DFT results

Calculations on Si$_{2}$GeS$_{6}$ in C2, monoclinic with WC (remark: doubtful: it includes the strain energy of another functional's geometry) yield an energy of mixing from SiS2 and GeS2 in the P3221 structure of -2.071 meV/atom.